{"compound": "C15 LaRh₂", "space_group": "Fd3̄m, #227", "system": "rhodium-site iron, 1 of 16 replaced", "method": "r2SCAN", "lattice parameter a [angstrom]": 7.654, "average bond length at the dopant site (6 nearest neighbors) [angstrom]": 2.596, "change in average atomic volume [%]": 0.024}
{"compound": "monoclinic PdPt₃Te₈", "space_group": "C2/m, #12", "system": "neutral antisite palladium on the tellurium sublattice (site 3 of 3), simulation box of 36 atoms", "method": "r2SCAN", "remark": "doubtful: the cell, or its vacuum, may be too small for this result", "electronic DOS in a window of about ±0.4 eV centered on the Fermi energy [states/eV per atom]": 0.345}
{"compound": "tetragonal AsO₈VY₂", "space_group": "I4̄m2, #119", "system": "(100)-oriented surface, film thickness 3.5 Å", "method": "HSE06", "theoretical minimum direct energy gap [eV]": 5.425}
{"compound": "Sr2Ca3LaTe6", "space_group": "C2/m", "system": "neutral Te vacancy (next to 3 Ca and 3 Sr), 36-atom cell", "method": "WC", "electronic DOS in a window of about ±0.4 eV centered on the Fermi energy [states/eV per atom]": 0.331}